Calculated properties

Task: estimate the DFT (PBEsol) result for the point defect H$_\text{N}$ in β-silicon nitride (N 2c site on the threefold axis, neutral charge state, H relaxed off-site) (remark: its small supercell probably lowers the symmetry; rough, as an atom is too loosely held to be harmonic).
Answer: longitudinal spring constant between hydrogen and its nearest silicon atom among the neighbors of its relaxed and initial positions 18.2 eV/Å², spring constant for stretching between hydrogen and the 2nd closest silicon atom adjacent to it or to its initial position 0.1 eV/Å², H–Si bond-stretching force constant (3rd closest Si atom among the neighbours of H and of its original site) 0.7 eV/Å², longitudinal spring constant between hydrogen and its nearest nitrogen atom among the neighbors of its relaxed and initial positions 1.8 eV/Å² and H–N bond-stretching force constant k (2nd–3rd closest N among the neighbours of H and of its original site) 1.6 eV/Å²

Task: estimate the DFT (PBEsol) result for H on Si's site in diamond cubic Si (space group Fd-3m) (charge +1, H relaxed off the site, like an interstitial beside a vacancy) (remark: from a small supercell, whose images affect the defect strongly; rough, as an atom is too loosely held to be harmonic; sensitive to a small gap between the defect's levels).
Answer: longitudinal spring constant between hydrogen and its nearest silicon atom among the neighbors of its relaxed and initial positions 14.1 eV/Å², stretching constant k(H–Si) for the 2nd–4th nearest Si among atoms neighboring H or its starting site 0.0 eV/Å² and stretching constant k(H–Si) for the 5th–7th nearest Si among atoms neighboring H or its starting site 0.4 eV/Å²